Simulation summary

| compound | space group | system | theory | remark | result |
|---|---|---|---|---|---|
| HfZrO4 | Pc | Sc on Hf's site next to W on Hf's site, an ordered alloy, in its lowest form at each charge | r2SCAN | its two charges lie on unlike sites or axes; not checked against measurements | (+/0) CTL above the VBM 2.65 eV; d(E$_T$ − E$_V$)/dp, +1/0 level 1 meV/GPa; pressure coefficient of the (+1/0) transition level relative to the conduction band, as depth below the CBM 13 meV/GPa |
| zinc-blende GaP | F-43m | P on Ga's site, net spin 0 μB at charge 0 and 1 μB at charge -1 | HSE06 | - | (0/−) CTL above the VBM 1.99 eV; (0/−) CTL below the CBM 0.26 eV |
| ordered Ga$_{0.25}$Al$_{0.75}$P | P-43m, #215 | iron interstitial, atomically ordered alloy | r2SCAN with HSE06 band edges | a lower state may be missing; less sure for a partly filled d or f shell | (2+/+) CTL above the VBM 0.54 eV; (2+/+) CTL below the CBM 1.76 eV; (+/0) CTL above the VBM 1.59 eV; (+/0) CTL below the CBM 0.72 eV |
| GaN | - | complex of an iron-on-gallium substitution and a boron-on-gallium substitution, most stable geometry for each charge state | DD-r2SCAN | not checked against measurements | (+/0) CTL above the VBM 0.49 eV; d(E$_T$ − E$_V$)/dp, +1/0 level -36 meV/GPa; pressure coefficient of the (+1/0) transition level relative to the conduction band, as depth below the CBM 74 meV/GPa |